Formula & System & Theory & Remark & Result \\
\hline
hydroxylated anatase TiO$_{2}$(001) at a terminal OH coverage of 4.7 nm⁻² & C atom (in C2F3O2; bonded to 3 F and C) of the adsorbed product of the step OH* + CF3COOH → O2CCF3* + H2O, 0.78 nm⁻² coverage & HSE06 ΔSCF on r2SCAN+rVV10 geometries & not checked against measurements; the real surface's full reconstruction is left out; the product may have lower forms & core-level C 1s binding-energy shift (relative to C bonded to 3 F and C in gaseous CF3COOH) -1.49 eV \\
wurtzite AlN with 16.7% Cr on the cation sublattice & σ = 0, Al$_{40}$Cr$_{8}$N$_{48}$ SQS (one configuration), homogeneous P reversal, wurtzite → h-BN-like → inverted wurtzite & DFT-LDA & not checked against measurements; an electronic state is unsure & switching barrier 87.5 meV per formula unit; energy of the reversed state relative to the start, with the dopants left in place 4.7 meV per formula unit \\
amorphous InGaZnO$_{4}$ bearing 6.9 OH groups per square nanometer & Ta atom (bonded to 5 Cl, and to O of the surface) of intact adsorbed TaCl5, 0.86 nm⁻² coverage & PBEsol ΔSCF on r2SCAN+rVV10 geometries & not checked against measurements; one small patch, and a learned potential made the glass; the surface is metastable, as it has a lower form; at best metastable, as a reacted form is lower; a bond of the surface opens; less sure, as electrons probably drifted into a level that the hole pulls down; less sure for a transition metal in a compound & core-level Ta 4f7/2 binding-energy shift (relative to Ta bonded to 5 Cl in gaseous TaCl5) -2.52 eV \\
the reaction CH2CC* → CHCC* + H* on Mo(111) & - & RPBE//rev-vdW-DF2 & - & activation barrier from the adsorbed reactant 0.79 eV \\